Formula & Space group & System & Functional & Remark & Result \\
\hline
Gd- and Ta-codoped o-HfO$_{2}$ (Pca2₁), Gd at 3.12% and Ta at 3.12% of the cation sublattice & - & fully relaxed, one Hf$_{30}$GdTaO$_{64}$ special quasirandom structure (SQS), single-domain, x_1 along the long axis and x_3 along P, with P referenced to fluorite & PBEsol & not checked against measurements & stiffness coefficient C11 382 GPa; stiffness coefficient C22 394 GPa; stiffness coefficient C33 381 GPa; stiffness coefficient C23 130 GPa; stiffness coefficient C13 116 GPa; stiffness coefficient C12 151 GPa \\
near-interface Si dangling bond with three C back-bonds at Al$_{2}$O$_{3}$/4H-SiC(0001) & - & 0.9 Å into the 4H-SiC from interface 1, the Si face, (0001), of 4H-SiC against Al2O3, total charge +1, reaction: among the atoms of Si-H + H in a bond of the channel, a step that breaks C-H, Si-H and Al-O and forms O-H & HSE06 & one path at one site in one model; an end point may not be fully relaxed; not checked against measurements & energy of the initial state relative to the neutral dangling bond alone, H2 in the gas and a hole at the valence edge of 4H-SiC -1.16 eV \\
Ca3Tl5 & Cmcm & r2SCAN structure, axes b < a < c & r²SCAN+SOC + Boltzmann transport with a constant relaxation time & the same calculation in r2SCAN missed its lab check on Hall coefficients for a constant mean free path; a component's sign depends on the scattering that is assumed & 295 K ordinary Hall coeff. (low field, B along a, − for electrons, + for holes) 3.14 ×10⁻¹⁰ m³/C; low-field Hall coefficient R$_{0}$ for H ∥ b at T = 295 K 8.55 ×10⁻¹⁰ m³/C; ordinary Hall resistivity per unit field ρ$_{H}$/B at 295 K for weak B along c (negative for electron-like conduction) 2.20 ×10⁻¹⁰ m³/C; orientationally averaged weak-field ordinary Hall coefficient at 295 K 4.63 ×10⁻¹⁰ m³/C \\
substitutional O at the Ta site 3.3 Å below the Si-terminated TaSi$_{2}$(10$\bar{1}$2) surface & - & O shifts off the site during geometry optimization & rev-vdW-DF2 & - & Δz of O from the topmost clean-surface atoms (positive outward) -2.25 Å; off-site relaxation distance of oxygen 1.41 Å; shortest d(O–Si) 1.78 Å; Bader charge on O -1.68 e; maximum displacement of the host atoms 0.35 Å \\
CoSi$_{2}$ thermal ALD (Co(acac)2/purge/SiHCl$_{3}$/purge/H$_{2}$/purge) on the Si-terminated (111) surface of CoSi$_{2}$ & - & doses: 10 Pa for 2 s then 100 Pa for 10 s then 100 Pa for 10 s, with 5 s purges, acac: acetylacetonate & a mean-field microkinetic model on rev-vdW-DF2 (worse than guessing on published processes) & this model missed its lab check; growth from the precursor alone may be false; the model has no sink for the precursor's carbon, so any that stays limits growth; some by-products' volatility is assumed; saturation is unsure, as dense layers rebuild the surface; no growth of CoSi2, with solid SiO2 favoured; that may be false, as this functional puts deposition too far uphill & net Co deposition per ALD cycle at 100 °C 0.00 atoms/nm²; net Si deposition per ALD cycle at 100 °C 0.00 atoms/nm² \\
gas-phase dissociative ionization e⁻ + SiMe2(NCO) → SiMe2⁺ + NCO + 2 e⁻ & - & - & CCSD(T)//ωB97X-D3(BJ) & not checked against measurements & reaction threshold energy from thermochemistry at 0 K 11.90 eV \\
the gas-phase ion-pair formation e⁻ + GeH2(OH2) → GeH(OH2)⁺ + H⁻ + e⁻ & - & - & PBE0-D3(BJ)//ωB97X-D3(BJ) & not checked against measurements & reaction threshold energy from thermochemistry at 0 K 8.79 eV \\
H⁻ production by DEA to gas-phase AlH(OH)$_{2}$ with Al(OH)$_{2}$ as the neutral fragment & - & - & r²SCAN-D4//ωB97X-D3(BJ) & not checked against measurements & reaction threshold energy from thermochemistry at 0 K 2.78 eV \\
the reaction BF3* → BF2* + F* on Rh(111) & - & - & RPBE//rev-vdW-DF2 & the reactant is unbound in this method, so this means little & intrinsic activation energy of the surface step, from the adsorbed reactant 1.41 eV \\
Si(001)-(2×1) with all other surface sites capped by H & - & reaction SiCl4(g) → SiCl3* + Cl* (dissociative adsorption) at the two atoms of one dimer (bare Si and bare Si), 2.36 nm² surface cell & transition-state theory on RPBE//r²SCAN+rVV10 & r2SCAN+rVV10 missed its lab check on barriers & log10 r (r in s⁻¹ per free site), from the gas phase at 1 Torr and 400 °C -4.0; log10 r (r in s⁻¹ per free site), from the gas phase at 1 Torr and 600 °C -2.7; log10 r (r in s⁻¹ per free site), from the gas phase at 1 Torr and 800 °C -1.8; log10 r (r in s⁻¹ per free site), from the gas phase at 1 Torr and 1000 °C -1.2 \\
tungsten silicide (WSi$_{2}$) & I4/mmm & N atoms dispersed at random in the lattice interstices, c = 12.2/100 per lattice site & PBEsol & a cell changed shape, which a film might not allow & minimum N–N nearest-neighbor distance 2.40 Å; smallest separation between any nitrogen atom and its nearest tungsten neighbour 2.01 Å; smallest separation between any nitrogen atom and its nearest silicon neighbour 1.70 Å; minimum W–W nearest-neighbor distance 2.83 Å; smallest separation between any tungsten atom and its nearest silicon neighbour 2.38 Å; minimum Si–Si nearest-neighbor distance 2.31 Å \\
gaseous RhF2(OH)⁻ & - & doublet, anion of: difluoro(hydroxo)rhodium & PBE0-D3(BJ)//ωB97X-D3(BJ) & - & electronic spin-state splitting E$_{quartet}$ − E$_{doublet}$ 0.29 eV \\
amorphous In-Ga-O with In:Ga = 3:1 & - & O atom (bonded to 2 In and 1 Ga; 2.70 Å from the defect) at an O vacancy (charge 0; the missing O was bonded to 2 In and 2 Ga; nearest metals Ga at 1.8 Å, In at 1.9 Å, Ga at 2.2 Å, In at 2.7 Å and Ga at 3.3 Å) & LAK on r²SCAN geometries & such values missed their lab check; a learned potential made the glass; it may ionize in a larger cell & NQCC C_Q for ¹⁷O 3.98 MHz \\
gaseous NS⁻ & - & triplet, anion of: nitrogen monosulfide & r²SCAN-D4//ωB97X-D3(BJ) & the singlet is spin-contaminated, so the true gap is probably about twice this & electronic energy of the singlet state with respect to the triplet state 0.33 eV \\
bare TiN(100) surface & - & (2,4-dimethylpentadienyl)(ethylcyclopentadienyl)ruthenium adsorbed, 1.16 nm² supercell & rev-vdW-DF2//r²SCAN+rVV10 & not checked against measurements & energy change on adsorption of the intact molecule (negative if bound) -0.95 eV \\
CoCp(CO)2 adsorbed on bare C54-TiSi2(001) & - & coverage 0.64 per nm², reacted: split into CoC5H5 (on Si and Ti), CO (on Ti) and CO (on Si and Ti), 2 Co-C bonds opened & rev-vdW-DF2 & not checked against measurements; the thin slab distorts; the surface is metastable, as it has a lower form; other products may be lower & reactive adsorption energy from the gas (negative if exothermic) -3.49 eV \\